First-principles data

Within r²SCAN, ZrWTc2 (space group Fm-3m) is found to have an incompressibility of 251 GPa.

Within r²SCAN, C1 Ta1 V2 (space group Cmcm) is found to have an E_form of -0.42 eV/atom.